DFT results

formula & symmetry & method & remark & energy of mixing from TiP4 and TiSb4 in the Cmmm structure [meV/atom] \\
\hline
orthorhombic TiSb$_2$P$_2$ & No. 38 & DFT-r2SCAN & doubtful: the cell and its end members may not have kept one structure & 20.92 \\